DFT results

According to RPBE, the (001) MoCrSi$_{2}$ surface [P2$_{1}$, monoclinic] (thickness t = 14.1 Å) (remark: doubtful: it includes the strain energy of another functional's geometry) has a surface energy of 2.15 J/m2.
At the HSE06 level, La$_{2}$LuYO$_{6}$ [Pm, monoclinic] (remark: doubtful: it includes the strain energy of another functional's geometry) shows an energy of mixing from La3YO6 and Lu3YO6 in the Pm structure of 10.71 meV/atom.
At the PBE level, the (0001) surface of Na3As-type Rb3As [P63/mmc] (21.8 Å film) shows a surface energy of 0.17 J/m2.
At the PBEsol level, the (11-20) Cd$_{3}$HgSeTe$_{3}$ surface [R3m, rhombohedral] (thickness t = 4.5 Å) shows a surface energy of 0.21 J/m2.
At the HSE03 level, the (11-20) AlBiO$_{3}$ surface [R-3, rhombohedral] (thickness t = 10.1 Å) shows a computed band gap of 3.57 eV.
At the PBE level, AlIn2GaP3As [Cm] shows a density of 4.250 g/cm³, a mean distance to the nearest neighbour of 2.452 Å, a lattice constant a of 13.53 Å, a lattice constant b of 4.078 Å, a lattice constant c of 7.107 Å and a β of the conventional cell of 99.98 °.
At the PBEsol level, the (110) L10 NiCu surface (thickness t = 14.0 Å) shows a computed band gap of 0.00 eV.
At the PBE+D3(BJ) level, B substituting for Si in alpha-quartz SiO2 [P3221] (1 in 9) (remark: doubtful: it includes the strain energy of another functional's geometry) shows a substitution energy of 4.16 eV.